According to r²SCAN+rVV10, Pm-3m Sc3InN(100) on Ibam Ba2ZnBi2(010) has a shortest distance across the interface of 2.99 angstrom and an interface dipole of 0.76 eV.

According to r²SCAN+rVV10, NiAl(110) on top of cubic GeTe(100) (remark: this method failed a lab check: work of separation) has a W_sep of 1.33 J m⁻².

According to r²SCAN+rVV10, Yb(100) on top of Pd(100) has a W_sep of 3.72 J m⁻², a shortest distance across the interface of 2.75 angstrom and a contact potential difference Φ(Yb) − Φ(Pd) of -2.48 eV.

According to a dielectric-dependent hybrid + spin-orbit coupling, the CaSnO₃/LaScO₃ heterojunction, strained to LaScO₃ (001) (remark: this method failed a lab check: barrier for electrons) has a band offset CBM(LaScO₃) − CBM(CaSnO₃) of 2.327 eV.

At the r²SCAN+rVV10 level, the Al(001)/Nb-terminated NbB₂(0001) (aluminium diboride structure) interface shows a W_sep of 4.47 J m⁻², a work of adhesion (lesser of the work of separation and twice the metal surface energy) of 2.39 J m⁻², a θ_c of 0 ° and an interfacial spacing d of 2.19 angstrom.

At the r²SCAN+rVV10 level, Pt(111) on WC-ended W2C(110) (ζ-Fe2N structure) (remark: this method failed its lab check) shows a W_sep of 4.65 J m⁻², a work of adhesion (lesser of the work of separation and twice the metal surface energy) of 4.20 J m⁻² and a θ_c of 0 °.

According to r²SCAN+rVV10, the BeTe(110)/CdSnP₂(110) interface, fit 4 (remark: this method missed its lab check) has a band offset VBM(BeTe) − VBM(CdSnP₂) of -0.07 eV and a band offset CBM(BeTe) − CBM(CdSnP₂) of 1.13 eV.

According to r2SCAN meta-GGA, amorphous MgSrO2 on GaN (remark: a learned potential made the glass) has a dielectric film density of 3.736 g/cm^3 and an electronic contribution to the insulator's dielectric constant of 3.114.